Calculated properties

Within DFT (r2SCAN), an O atom (bonded to 3 Ga; 2.93 Å from the defect) at an O vacancy (charge 0; the missing O was bonded to 3 Ga; nearest metals Ga at 1.4 Å, Ga at 1.5 Å, Ga at 2.8 Å, Ga at 3.4 Å and Ga at 3.6 Å) in non-crystalline Ga-Zn oxide of metal composition Ga:Zn = 2:1 (remark: not checked against measurements; a learned potential made the glass; includes a lasting rearrangement of the glass; with the core hole its sign may differ) is found to have an O 1s binding energy shift in the initial-state approximation, relative to the O mean in the pristine film of -0.29 eV and an initial-state oxygen 1s core-electron binding energy minus that of the same atom without the defect of -0.28 eV.
Within binary-encounter-Bethe (BEB) theory on G0W0 levels//ωB97X-D3(BJ), gaseous BiF2 (name: bismuth difluoride) (remark: not checked against measurements) is found to have a total ionization cross section at an incident electron energy of 10 eV of 0.151 Å², a total ionization cross section at an incident electron energy of 12 eV of 0.380 Å², a total ionization cross section at an incident electron energy of 15 eV of 0.857 Å², a total ionization cross section at an incident electron energy of 20 eV of 2.19 Å², a total ionization cross section at an incident electron energy of 30 eV of 4.19 Å² and a total ionization cross section at an incident electron energy of 50 eV of 5.96 Å².